Calculated properties

Crystal; Symmetry; Method; Magnon bandwidth from energy mapping [meV]; Paramagnetic Curie temperature θ_p by total-energy mapping of magnetic orders [K]; Spin-wave speed c from a spin model fitted to the energies of magnetic orderings [km s⁻¹]; MFA antiferromagnetic transition temperature T_N by energy-mapping analysis [K]
monoclinic Mn₃Pd₂F₁₀; P2₁/c, #14; r²SCAN+U fit to orders; 85; -200; 7.2; 255